Simulation summary

According to rev-vdW-DF2, SiCl3CH2CHCH2* -> SiCl2CH2CHCH2* + Cl* on RhSi(011) with the MnP structure, Si-terminated, in the b < a < c setting (remark: this method missed its lab check) has an activation barrier from the adsorbed reactant of 0.94 eV and an energy of the transition state relative to the gas-phase reactant of -0.15 eV.
At the r2SCAN+rVV10//rev-vdW-DF2 level, the surface reaction SiH3I_ads → SiH3_ads + I_ads on NiSi(111), Ni/Si termination (remark: the same calculation in rev-vdW-DF2 missed its lab check; the saddle is mainly another motion than the bond's breaking) shows an activation barrier from the adsorbed reactant of 0.23 eV and an energy of the transition state relative to the gas-phase reactant of -0.36 eV.
According to optB88-vdW//rev-vdW-DF2, BO_ads → B_ads + O_ads on Al3Ti(110), Al-terminated (remark: the same calculation in rev-vdW-DF2 missed its lab check) has an activation barrier from the adsorbed reactant of 1.19 eV.
According to r2SCAN+rVV10//rev-vdW-DF2, *MoO2Br → *MoOBr + *O on t-MoSi2(112) (tetragonal phase, Si-terminated) (remark: the same calculation in rev-vdW-DF2 missed its lab check; the surface itself rearranges) has an activation barrier from the adsorbed reactant of 1.06 eV.
At the r2SCAN+rVV10//rev-vdW-DF2 level, the reaction SiCl2CH3* → CH3* + SiCl2* on Si-terminated PtSi(011) (axes b < a < c) (remark: the same calculation in rev-vdW-DF2 missed its lab check) shows an activation barrier from the adsorbed reactant of 1.41 eV.
According to rev-vdW-DF2, the reaction SiClI3* → SiI3* + Cl* on Si-terminated NbSi2(10-12) (remark: this method missed its lab check; the path may rise further; only an estimate, as no saddle converged) has an activation barrier from the adsorbed reactant of 0.13 eV and an energy of the transition state relative to the gas-phase reactant of -0.72 eV.
At the r2SCAN+rVV10//rev-vdW-DF2 level, the reaction H2* → 2 H* on Si-terminated CoSi2(111) precovered with 16.1 Si per nm² (1.12 nm² cell) (remark: the same calculation in rev-vdW-DF2 missed its lab check on clean surfaces' barriers) shows an activation barrier from the adsorbed reactant of 0.63 eV, a reverse activation barrier from the separately adsorbed products of 1.64 eV and an energy of the transition state relative to the gas-phase reactant of 0.59 eV.
At the rev-vdW-DF2 level, CH2CCCHCHC(ads) → CHCCCHCHC(ads) + H(ads) on the Rh(211) surface (remark: this method missed its lab check) shows an activation barrier from the adsorbed reactant of 0.67 eV.
According to rev-vdW-DF2, the reaction Ru(tmm)(CO)* → Ru(tmm)* + CO* on Ru(10-11) (tmm: trimethylenemethane) (remark: this method missed its lab check) has an activation barrier from the adsorbed reactant of 0.20 eV.
According to optB88-vdW//rev-vdW-DF2, the reaction Mo((CH3)3CNH2)N* → MoN* + (CH3)3CNH2* on Mo/N-terminated β-Mo2N(001) (remark: the same calculation in rev-vdW-DF2 missed its lab check; the saddle has no imaginary mode on a rigid slab; an earlier saddle may be higher; the saddle is mainly another motion than the bond's breaking) has an activation barrier from the adsorbed reactant of 0.46 eV.
At the rev-vdW-DF2 level, the reaction CH2C* → CH2* + C* on Ni-terminated δ-Ni2Si(100) (axes b < a < c) (remark: this method missed its lab check) shows an activation barrier from the adsorbed reactant of 1.62 eV.
At the rev-vdW-DF2 level, the reaction Ir(CH3C(O)CHC(CH2)O)(acac)* → Ir(acac)* + CH3C(O)CHC(CH2)O* on Al/Ir-terminated IrAl(110) (acac: acetylacetonate) (remark: this method missed its lab check; the barrier may be far too high, as the path may not begin at the reactant's lowest pose; DFT didn't follow the whole path) shows an activation barrier from the adsorbed reactant of 1.62 eV.
According to RPBE//rev-vdW-DF2, CH2CCHCH(ads) → CH2CCHC(ads) + H(ads) on the Ir(111) surface has an activation barrier from the adsorbed reactant of 0.52 eV.
According to r2SCAN+rVV10//rev-vdW-DF2, the surface step PO(ads) → O(ads) + P(ads) on C54-phase TiSi2(111) with Si termination (remark: the same calculation in rev-vdW-DF2 missed its lab check) has an activation barrier from the adsorbed reactant of 0.20 eV.
At the RPBE//rev-vdW-DF2 level, the surface reaction CH3NCH2CH2N_ads → CH2NCH2CH2N_ads + H_ads on NiAl(110), Al/Ni termination shows an activation barrier from the adsorbed reactant of 1.12 eV.
At the rev-vdW-DF2 level, Mo(111): cyclo[CCHCHCHCH]* → cyclo[CCCHCHCH]* + H* (remark: this method missed its lab check) shows an activation barrier from the adsorbed reactant of 0.36 eV.
At the RPBE//rev-vdW-DF2 level, the reaction Cu(cyclo[CCH2CH2CHCHCH2CH2CH])* → Cu* + cyclo[CCH2CH2CHCHCH2CH2CH]* on Al-terminated θ-CuAl2(001) (remark: the surface itself rearranges; the saddle has no imaginary mode on a rigid slab) shows an activation barrier from the adsorbed reactant of 0.34 eV.
According to rev-vdW-DF2, the surface reaction CH3CHNCH3_ads → CH3CNCH3_ads + H_ads on RhAl(110), Al/Rh termination (remark: this method missed its lab check) has an activation barrier from the adsorbed reactant of 0.18 eV and an energy of the transition state relative to the gas-phase reactant of -0.98 eV.
According to rev-vdW-DF2, AlHI2(ads) → AlHI(ads) + I(ads) on the Cu(111) surface (remark: this method missed its lab check) has an activation barrier from the adsorbed reactant of 0.07 eV and an energy of the transition state relative to the gas-phase reactant of -2.15 eV.
At the r2SCAN+rVV10//rev-vdW-DF2 level, CH3CH2CH2CH3(ads) → CH3CH2CH2CH2(ads) + H(ads) on the Pt(111) surface (remark: the same calculation in rev-vdW-DF2 missed its lab check) shows an activation barrier from the adsorbed reactant of 0.60 eV and an energy of the transition state relative to the gas-phase reactant of -0.13 eV.
According to optB88-vdW//rev-vdW-DF2, *WOF4 → *WOF3 + *F on t-WSi2(112) (tetragonal phase, Si-terminated) (remark: the same calculation in rev-vdW-DF2 missed its lab check; the saddle is mainly another motion than the bond's breaking) has an activation barrier from the adsorbed reactant of 0.07 eV and an energy of the transition state relative to the gas-phase reactant of -0.63 eV.
At the rev-vdW-DF2 level, the BC(a) → B(a) + C(a) step on the NiSi2(111) slab terminated by Si (remark: this method missed its lab check) shows an activation barrier from the adsorbed reactant of 2.16 eV.
At the optB88-vdW//rev-vdW-DF2 level, the reaction CH3CC* → CH2CC* + H* on Al-terminated RuAl(100) (remark: the same calculation in rev-vdW-DF2 missed its lab check) shows an activation barrier from the adsorbed reactant of 1.53 eV.
At the r2SCAN+rVV10//rev-vdW-DF2 level, CCN* → CN* + C* on Si-terminated IrSi(011) (b < a < c setting) (remark: the same calculation in rev-vdW-DF2 missed its lab check) shows an activation barrier from the adsorbed reactant of 1.71 eV.
According to RPBE//rev-vdW-DF2, CH3NH* → CH2NH* + H* on the Si-terminated TaSi2(10-12) surface has an activation barrier from the adsorbed reactant of 1.70 eV.
According to r2SCAN+rVV10//rev-vdW-DF2, the reaction Ti(CH3CH(CH3)O)3(NH2)* → Ti(CH3CH(CH3)O)3(NH)* + H* on N/Ti-terminated TiN(100) (remark: the same calculation in rev-vdW-DF2 missed its lab check) has an activation barrier from the adsorbed reactant of 1.44 eV.
At the rev-vdW-DF2 level, CO2(ads) → CO(ads) + O(ads) on the W(110) surface (remark: this method missed its lab check) shows an activation barrier from the adsorbed reactant of 0.17 eV and an energy of the transition state relative to the gas-phase reactant of -1.45 eV.
According to RPBE//rev-vdW-DF2, *Al(N(CH3)2)3F → *Al(N(CH3)2)3 + *F on γ-TiAl(110) (Al-terminated) has an activation barrier from the adsorbed reactant of 0.54 eV.
At the r2SCAN+rVV10//rev-vdW-DF2 level, NH2(ads) → NH(ads) + H(ads) on ε-TaN(10-11) (N termination) (remark: the same calculation in rev-vdW-DF2 missed its lab check) shows an activation barrier from the adsorbed reactant of 1.03 eV.
At the optB88-vdW//rev-vdW-DF2 level, the splitting of CH2NH2* into CH2* and NH2* on the Mo3Si(110) surface with silicon as the outermost layer (remark: the same calculation in rev-vdW-DF2 missed its lab check) shows an activation barrier from the adsorbed reactant of 1.19 eV.
At the rev-vdW-DF2 level, the reaction cyclo[C(CH2)CCHCHCH]* → cyclo[C(CH2)CCCHCH]* + H* on Sc/Si-terminated ScSi(010) (axes c < a < b) (remark: this method missed its lab check) shows an activation barrier from the adsorbed reactant of 1.44 eV.